DFT results

InGaZnO4 (R3m) with W on 25% of the Ga sites (3.1×10²¹ cm⁻³), crystal with Ga and Zn in separate layers, periodic array of neutral dopants, at the undoped r2SCAN lattice, a competing form, site symmetry 3m by r2SCAN (remark: not checked against measurements) → energy relative to the preferred form with site symmetry m 0.06 eV, mean W nearest-neighbour bond length 1.993 Å, smallest interatomic separation between W and its nearest neighbors (NN) 1.947 Å, longest first-neighbour distance around the tungsten atom 2.080 Å, W offset from the regular lattice position 0.02 Å, supercell magnetic moment per dopant atom 2.31 μB
Nb-doped β-Ga2O3 (C2/m, 4.17% of Ga sites substituted, 1.6×10²¹ cm⁻³), periodic array of neutral dopants, site beside 6 O, at the undoped r2SCAN lattice, a competing form, moved to the site beside 4 O, site symmetry m by r2SCAN (remark: not checked against measurements) → energy relative to the preferred form with site symmetry m 0.74 eV, mean Nb nearest-neighbour bond length 1.941 Å, smallest interatomic separation between Nb and its nearest neighbors (NN) 1.873 Å, longest first-neighbour distance around the niobium atom 1.985 Å, Nb offset from the regular lattice position 0.41 Å, supercell magnetic moment per dopant atom 1.08 μB